Formula & Symmetry & Case & Theory & Remark & Result \\
\hline
the gas-phase protolysis TaCl5 + CH3CH(CH3)OH → Ta(CH3CH(CH3)O)Cl4 + HCl & - & - & transition-state theory with Eckart tunneling on ωB97M-V//ωB97X-D3(BJ) & this method missed its lab check on rates; overstated, as the saddle lies below the reactants & high-pressure-limit log₁₀(reaction efficiency per collision) at 100 °C -3.4; high-pressure-limit log₁₀(reaction efficiency per collision) at 200 °C -3.9; high-pressure-limit log₁₀(reaction efficiency per collision) at 300 °C -4.3; high-pressure-limit log₁₀(reaction efficiency per collision) at 400 °C -4.5 \\
an O vacancy with added H and F near the interface of amorphous SiO2 on amorphous InGaZnO4 (model 2) & - & 1.2 Å into the amorphous InGaZnO4 from interface 1 & r²SCAN & one site in one model; the defect moves or rebonds away from this site; a nearby site is lower; a lower structure may be missing; not checked against measurements & binding energy (positive if bound) relative to a free H atom and a free F atom (charge +2 before and after) 8.06 eV; binding energy (positive if bound) relative to a free H atom and a free F atom (Fermi level at the VBM of amorphous InGaZnO4) 8.06 eV; binding energy (positive if bound) relative to a free H atom and a free F atom (Fermi level at mid-gap of amorphous InGaZnO4) 8.06 eV; binding energy (positive if bound) relative to a free H atom and a free F atom (Fermi level at the CBM of amorphous InGaZnO4) 8.06 eV \\
pristine TiN(100) & - & tricarbonyl(trimethylenemethane)ruthenium adsorbed on a full inhibitor layer of ethanol (bound by EtOH → C2H5O* + ½ H2; 6.7 per nm²), less one molecule per cell,, 1.78 nm² cell & transition-state theory on optB88-vdW//r2SCAN+rVV10 & not checked against measurements; with estimated vibrations & Arrhenius activation energy of molecular desorption at 250 °C 0.64 eV; log10 of the molecular desorption rate constant in s⁻¹ at 150 °C 9.9; log10 of the molecular desorption rate constant in s⁻¹ at 250 °C 11.4; log10 of the molecular desorption rate constant in s⁻¹ at 350 °C 12.4 \\
gas-phase reaction SiCl3OCH3 → SiCl3O + CH3 & - & - & rev-vdW-DF2//PBE0-D3(BJ) & not checked against measurements & ΔrH(298 K) 401.1 kJ/mol \\
monoclinic hafnium dioxide & - & Cd atom occupying a Hf lattice site, net spin 0 μB at charge 0 and 1 μB at charge -1 & HISS & a lower electronic state was found; one charge is never the lowest (negative U); one vibration describes it poorly; from an extrapolated curve; such values missed their lab check & Huang-Rhys parameter for charge state -1, from the relaxed geometry of charge state 0 160 \\
tetragonal YZn₁₂ & I4/mmm & r2SCAN structure & LAK & - & a-axis ρ₀λ figure of merit in the constant-mean-free-path approximation 20.6 ×10⁻¹⁶ Ω m²; product of bulk resistivity and electron mean free path for current along c, with constant mean free path 11.0 ×10⁻¹⁶ Ω m²; ρλ product (constant mean free path, from the direction-averaged conductivity) 15.9 ×10⁻¹⁶ Ω m² \\
V_O near the m-HfO₂(001)/a-SiO₂ interface & - & 0.6 Å into the amorphous SiO2 from interface 2, at a site bonded to 1 Hf + 1 Si & TASK & one site in one model; the same calculation in HSE06 missed its lab check & effective correlation energy U for defect charge q = 0 2.13 eV; effective correlation energy U for defect charge q = -1 0.66 eV \\
aqueous cleavage of the Ge-O bond of Ge(OH)3-OSiH3 (a cluster model of SiGe's oxide) by acetic acid & - & 3 further explicit waters, etchant at 1 mol/L, associative path & PBE0-D3(BJ)/SMD//B3LYP-D4 & this method missed its lab check & maximum Gibbs energy rise from the reactants or any minimum to a later transition state at 25 °C 55.3 kJ/mol; log10 of the pseudo-first-order Eyring rate constant per bond in s⁻¹ at 25 °C and 1 mol/L etchant 3.1 \\